Calculated properties

Within r²SCAN+rVV10, hexagonal Fe2SSe (space group #187) is found to have a volume of 13.1 Å³ per atom.
A freestanding sheet of HfVSe2Te2 (uniaxial Δa/a0 = +2% at fixed transverse dimensions, with a the shortest lattice vector) was studied in GGA-PBE, where its density of states within about 0.2 eV of the Fermi level equals 0.563 states/eV per atom, its spin polarisation near the Fermi level equals 73.97 %, its largest spin moment on one atom equals 1.444 μB, its energy relative to the unstrained cell equals 2.508 meV/atom and its uniaxial stress, positive in tension equals 0.953 N/m.
Within GGA-PBEsol, Mg4SnSiO8 (space group C2/m) is found to have a mean electron mass of 0.33 electron masses.
Within GGA-PBE, tetragonal manganese tin germanide (Mn6SnGe) (space group #123) (remark: not the ground state) is found to have a net moment of 1.60 μB per atom.